Calculated properties

LaSn in I41/amd
functional: DFT (PBE)
total magnetic moment per atom: 0.00 μB/atom

LaAuSi in Pmmm
functional: r2SCAN meta-GGA
total magnetic moment per atom: 0.00 μB/atom

CaZnOS in R3m
functional: r2SCANh
total magnetic moment per atom: 0.00 μB/atom

Sr(BrO$_{3}$)$_{2}$·H$_{2}$O in C2/c
functional: r2SCAN+rVV10
total magnetic moment per atom: 0.00 μB/atom

KScP2O7 in P312
functional: r2SCAN meta-GGA
total magnetic moment per atom: 0.00 μB/atom

ErSbTe in P4/nmm
functional: DFT (PBE)
remark: 4f moments left out
total magnetic moment per atom: 0.00 μB/atom

Mn$_{3}$Co$_{3}$Ge$_{2}$S in P$\bar{6}$2m
functional: DFT (PBE)
total magnetic moment per atom: 1.15 μB/atom

KNa2VO4 in I-42m
functional: r2SCAN meta-GGA
total magnetic moment per atom: 0.00 μB/atom

V$_{3}$Cr$_{2}$Al$_{2}$C$_{3}$ in R$\bar{3}$m
functional: r2SCAN meta-GGA
total magnetic moment per atom: 0.00 μB/atom

Ba$_{3}$Co$_{2}$O$_{6}$ in I4/mmm
functional: r2SCAN+U
total magnetic moment per atom: 0.00 μB/atom

CaAuIn$_{2}$ in Cmcm
functional: r2SCAN meta-GGA
total magnetic moment per atom: 0.00 μB/atom

Rb$_{3}$Sc$_{2}$CrO$_{6}$ in C2/m
functional: r2SCAN meta-GGA
remark: the magnetic order is undecided
total magnetic moment per atom: 0.25 μB/atom